Simulation summary

Calculations on the (011) Ca2Rh4PtB4 surface (space group Fmmm) with DFT (r2SCAN) yield a work function of 3.6 eV.
Calculations on the (10-12) Zr4SiC3 surface (space group P63/mmc) with DFT (r2SCAN) yield a work function of 3.4 eV.
Calculations on the (101) ThRu2B2 surface (space group Fddd) with DFT (PBEsol) yield a work function of 4.1 eV.
With DFT (r2SCAN), we obtain for the (0001) MnCo2Al4 surface (space group R-3m) a work function of 4.1 eV.
With DFT (r2SCAN), we obtain for the (331) TmIr2 surface (space group Fd-3m) a work function of 3.7 eV.
With RPBE, we obtain for the (001) LiNi4Cu7 surface (space group P-1) (no spin) a work function of 4.7 eV.
With DFT (r2SCAN), we obtain for the (10-11) Ba3Ru2IrO9 surface (space group R-3m) a work function of 2.9 eV.
With DFT (r2SCAN), we obtain for the (10-17) Zr2Nb3Re surface (space group R-3m) a work function of 3.6 eV.